CoSi₂(111) (bare, Si-Co-Si termination), B atom (in BF2; bonded to 2 F, and to Co of the surface) of reacted BF3 (split into BF2 (on Co) and F (on Si)), θ = 0.91 nm⁻² / PBEsol ΔSCF on r²SCAN+rVV10 geometries (remark: not checked against measurements; other products may be lower) / B 1s chemical shift from boron bonded to 3 F in the free BF₃ molecule, vacuum-referenced by adding the adsorbate-free surface's work function -5.99 eV
4H-SiC [P63mc], B on Si's site next to B on Si's site, 4H polytype, charge 0, on the Si site with 4 C at 1.89 to 1.90 Å, atom: B with 4 C at 1.60 to 1.98 Å, part of the defect / HSE06 ΔSCF on r²SCAN geometries (remark: such values missed their lab check, which had only other elements) / B 1s core-level shift with respect to B_Si in the -1 charge state 0.51 eV
diamond-cubic Ge [Fd-3m], As on Ge's site next to B on Ge's site, at the measured lattice, charge 0, atom: B with 3 Ge at 2.15 Å and 1 As at 2.18 Å, part of the defect / HSE06 ΔSCF on r²SCAN geometries (remark: such values missed their lab check, which had only other elements; one k-point can split like atoms by about 0.3 eV) / B 1s core-level shift with respect to B_Ge in the -1 charge state 0.67 eV
bare NiSi(010), in the setting Pnma, whose b is the shortest axis, B atom (in B2H5; bonded to 3 H and B, and to Si and Ni of the surface) of reacted B2H6 (split into B2H5 (on Ni and Si) and H (on Si)), coverage 0.89 per nm² / PBEsol ΔSCF on r²SCAN+rVV10 geometries (remark: not checked against measurements; the thin slab distorts; the surface is metastable, as it has a lower form; other products may be lower) / chemical shift of the boron 1s binding energy relative to B with 4 H and one B as neighbours in B₂H₆ vapour after adding the work function of the surface without adsorbate -2.24 eV
wurtzite gallium nitride, B–N complex (B_Ga–Nᵢ), charge -1, atom: B with 4 N at 1.44 to 1.70 Å, part of the defect / PBEsol ΔSCF on r²SCAN geometries (remark: such values missed their lab check, which had only other elements) / B 1s core-level shift with respect to B_Ga in the 0 charge state -1.46 eV
cubic boron nitride, B-site Ti, charge +1, atom: B with 4 N at 1.53 to 1.57 Å, 2.6 Å from the defect / HSE06 ΔSCF on r²SCAN geometries (remark: such values missed their lab check, which had only other elements) / change in boron 1s binding energy from its perfect-crystal value 0.82 eV
β-Si3N4(0001) with 6.0 NH2 and 6.0 NH per nm², B atom (in BClH2N; bonded to N and Cl, and to N of the surface) of the adsorbed product of the step N-BCl2* + NH3 → N-BCl(NH2)* + HCl (earlier: BCl3 binds at N-H and loses Cl as HCl), coverage 0.67 per nm² / PBEsol ΔSCF on r²SCAN+rVV10 geometries (remark: not checked against measurements; the product may have lower forms) / B 1s CLS relative to B coordinated to 3 Cl in an isolated BCl₃ molecule -4.78 eV
silanol-terminated SiO₂ (α-cristobalite, (101) face) with 4.9 single ≡Si–OH sites per nm², B atom (bonded to 3 Cl, and to O of the surface) of intact adsorbed BCl3, θ = 0.61 nm⁻² / HSE06 ΔSCF on r²SCAN+rVV10 geometries (remark: not checked against measurements) / B 1s CLS relative to B coordinated to 3 Cl in an isolated BCl₃ molecule -1.11 eV
wurtzite aluminum nitride, B–H complex (B_Al–Hᵢ), charge +1, atom: B with 3 N at 1.52 to 1.53 Å, part of the defect / PBEsol ΔSCF on r²SCAN geometries (remark: such values missed their lab check, which had only other elements) / B 1s core-level shift with respect to B_Al in the 0 charge state 0.56 eV
hydroxylated (1̄11) face of monoclinic-phase HfO₂ bearing 2.3 terminal and 2.3 bridging OH groups per square nanometer, B atom (in B2H6; bonded to 4 H) of reacted B2H6 (rearranged), θ = 0.76 nm⁻² / PBEsol ΔSCF on r²SCAN+rVV10 geometries (remark: not checked against measurements; other products may be lower) / chemical shift ΔEb of the boron 1s binding energy relative to boron bonded to 4 hydrogen atoms and to boron in B₂H₆ vapour -3.02 eV
Si(100)-(2×1), with one H on each dimer atom, B atom (in B2H5; bonded to 3 H and B, and to Si of the surface) of the adsorbed product of the step Si-H* + B2H6 → Si-B2H5* + H2, coverage 0.85 per nm² / r²SCAN ΔSCF on r²SCAN+rVV10 geometries (remark: not checked against measurements; the product may have lower forms; less sure, as electrons probably drifted into a level that the hole pulls down) / chemical shift ΔEb of the boron 1s binding energy relative to boron bonded to 4 hydrogen atoms and to boron in B₂H₆ vapour -2.23 eV / B 1s final-state shift vs. B with 4 H and one B as nearest neighbors in B₂H₆ vapor -2.71 eV
adsorbate-free Ru (0001) facet, B atom (in B2H5; bonded to 3 H and B, and to 3 Ru of the surface) of reacted B2H6 (split into B2H5 (on Ru) and H (on Ru)), θ = 0.99 nm⁻² / PBEsol ΔSCF on r²SCAN+rVV10 geometries (remark: not checked against measurements; other products may be lower) / chemical shift of the boron 1s binding energy relative to B with 4 H and one B as neighbours in B₂H₆ vapour after adding the work function of the surface without adsorbate -2.45 eV
bare monoclinic ZrO2(-111), B atom (in B2H6; bonded to 4 H, and to Zr of the surface) of reacted B2H6 (rearranged), coverage 0.75 per nm² / PBEsol ΔSCF on r²SCAN+rVV10 geometries (remark: not checked against measurements; other products may be lower) / chemical shift ΔEb of the boron 1s binding energy relative to boron bonded to 4 hydrogen atoms and to boron in B₂H₆ vapour -3.40 eV
adsorbate-free Cu (111) facet, B atom (bonded to 3 Br, and to 3 Cu of the surface) of intact adsorbed BBr3, θ = 1.14 nm⁻² / PBEsol ΔSCF on r²SCAN+rVV10 geometries (remark: not checked against measurements; at best metastable, as a reacted form is lower) / B 1s chemical shift from boron bonded to 3 Br in the free BBr₃ molecule, vacuum-referenced by adding the adsorbate-free surface's work function -2.81 eV
adsorbate-free Rh (111) facet, B atom (in BCl2; bonded to 2 Cl, and to 2 Rh of the surface) of reacted BCl3 (split into BCl2 (on Rh) and Cl (on Rh)), θ = 1.01 nm⁻² / RPBE ΔSCF on r²SCAN+rVV10 geometries (remark: not checked against measurements; other products may be lower) / B 1s chemical shift from boron bonded to 3 Cl in the free BCl₃ molecule, vacuum-referenced by adding the adsorbate-free surface's work function -4.78 eV
Si2N2O [Cmc21], B on Si's site next to P on Si's site, charge 0, atom: B with 3 N at 1.48 to 1.49 Å, part of the defect / PBEsol ΔSCF on r²SCAN geometries (remark: such values missed their lab check, which had only other elements) / B 1s core-level shift with respect to B_Si in the -1 charge state 0.23 eV